Within vdW-DF-cx, the (10-10) surface of TaFeB [P-62m] (20.5 Å film) (remark: doubtful: it includes the strain energy of another functional's geometry) is found to have a surface energy γ of 4.3 J m-2.

Within MACE-MPA-0 (machine-learned potential), a (110) slab of La₂AsTe [P4/mmm, no. 123] (12.5 Å film) is found to have a surface energy γ of 0.5 J m-2.

Within vdW-DF2, a (10-10) slab of Ca₃AuIn₃Ge₂ [P-62m, no. 189] (19.0 Å film) (remark: doubtful: it includes the strain energy of another functional's geometry) is found to have a surface energy γ of 0.5 J m-2.

The (100) surface of V2Co2Zn [P4/mbm] (10.1 Å film) was studied in PBEsol, where its surface energy γ equals 2.9 J m-2.

A (110) slab of Co₅CuGa₄ [P4/mmm, no. 123] (6.0 Å film) was studied in PBEsol, where its surface energy γ equals 1.9 J m-2.

The (10-10) surface of PtNi3 [R-3m] (4.5 Å film) was studied in LDA (remark: doubtful: it includes the strain energy of another functional's geometry), where its surface energy γ equals 2.8 J m-2.

Within PET-MAD-S 1.6 (machine-learned potential), a (100) slab of TiPtAuCu [I-4m2, no. 119] (5.8 Å film) is found to have a surface energy γ of 1.9 J m-2.

Within MS-B86bl, a (11-20) slab of Hf₂ZrNbN₄ [R-3m, no. 166] (6.3 Å film) (remark: doubtful: it includes the strain energy of another functional's geometry) is found to have a surface energy γ of 2.5 J m-2.

A (0001) slab of Pd₃AuSn₂Sb₆ [R-3, no. 148] (11.3 Å film) was studied in r²SCAN+SOC (remark: doubtful: it includes the strain energy of another functional's geometry), where its surface energy γ equals 0.6 J m-2.

Within r2SCAN, a (010) slab of OsTe₂ [Pnnm, no. 58] (6.4 Å film) is found to have a surface energy γ of 1.1 J m-2.

A (11-20) slab of Ru₃Ni [P-6m2, no. 187] (8.0 Å film) was studied in HISS (remark: doubtful: it includes the strain energy of another functional's geometry), where its surface energy γ equals 3.4 J m-2.

A (10-10) slab of RhCu₅ [R32, no. 155] (6.4 Å film) was studied in HSE12 (remark: doubtful: it includes the strain energy of another functional's geometry), where its surface energy γ equals 1.7 J m-2.

Within CHGNet 0.3.0 (machine-learned potential), a (11-20) slab of Sc₂AsS [R-3m, no. 166] (9.3 Å film) is found to have a surface energy γ of 0.5 J m-2.

Within HSE06, a (100) slab of BaRu₂O₆ [Pbam, no. 55] (6.0 Å film) (remark: doubtful: it includes the strain energy of another functional's geometry) is found to have a surface energy γ of 0.6 J m-2.

Within r2SCAN, a (100) slab of LaRhAsO [P4/nmm, no. 129] (8.2 Å film) is found to have a surface energy γ of 1.0 J m-2.

Within HSE06, a (110) slab of Ru₂NiAl₃ [P4/mmm, no. 123] (8.4 Å film) (remark: doubtful: it includes the strain energy of another functional's geometry) is found to have a surface energy γ of 2.3 J m-2.

A (101) slab of Mg₂La₃In [P4/mmm, no. 123] (14.8 Å film) was studied in HISS (remark: doubtful: it includes the strain energy of another functional's geometry), where its surface energy γ equals 0.9 J m-2.

Within vdW-DF3-opt1, the (001) surface of NbNi2 [Cmcm] (11.0 Å film) (remark: doubtful: it includes the strain energy of another functional's geometry) is found to have a surface energy γ of 2.3 J m-2.

A (110) slab of cubic Rb₃Bi (15.8 Å film) was studied in AM05, where its surface energy γ equals 0.3 J m-2.

Within r²SCAN+SOC, a (110) slab of V₄Mo₅ [I4/mmm, no. 139] (12.9 Å film) is found to have a surface energy γ of 2.9 J m-2.

A (010) slab of Sc₂CuGe₂ [C2/m, no. 12] (4.0 Å film) was studied in PBEsol, where its surface energy γ equals 1.7 J m-2.

A (10-10) slab of LuAgSn [P6₃mc, no. 186] (8.0 Å film) was studied in HSE06 (remark: doubtful: it includes the strain energy of another functional's geometry), where its surface energy γ equals 1.3 J m-2.

Within r2SCAN, a (001) slab of Sc₂IrO₆ [P4₂/mnm, no. 136] (4.7 Å film) is found to have a surface energy γ of 1.7 J m-2.

A (001) slab of TiVSn [I4/mmm, no. 139] (14.3 Å film) was studied in HSE06 (remark: doubtful: it includes the strain energy of another functional's geometry), where its surface energy γ equals 1.0 J m-2.

Within rigid-ion Morse (force field), a (001) slab of Ti₂GeO₆ [P4₂/mnm, no. 136] (4.4 Å film) is found to have a surface energy γ of 2.6 J m-2.

Within PBEsol, a (100) slab of VGeSb [P4/nmm, no. 129] (5.4 Å film) is found to have a surface energy γ of 1.6 J m-2.

A (010) slab of Na₃SbCo₂O₆ [C2/m, no. 12] (13.6 Å film) was studied in r2SCAN (remark: doubtful: the reference from which the result counts may be unsound), where its surface energy γ equals 0.5 J m-2.

A (10-10) slab of Y₃PdIn₂Al₃ [P-62m, no. 189] (12.3 Å film) was studied in PET-OMat-S (machine-learned potential), where its surface energy γ equals 1.0 J m-2.

Within PBEsol, a (010) slab of Au₅Ag [Cmmm, no. 65] (12.4 Å film) is found to have a surface energy γ of 1.2 J m-2.

Within r2SCAN, a (001) slab of scheelite-type BaWO₄ (12.5 Å film) is found to have a surface energy γ of 0.4 J m-2.

Within PBEsol, a (11-20) slab of ordered Hg₀.₇₅Zn₀.₂₅Se₀.₅Te₀.₅ [R3m, no. 160] (6.6 Å film) is found to have a surface energy γ of 0.2 J m-2.

A (100) slab of Mg₅In [Amm2, no. 38] (9.7 Å film) was studied in HSE03 (remark: doubtful: it includes the strain energy of another functional's geometry), where its surface energy γ equals 0.7 J m-2.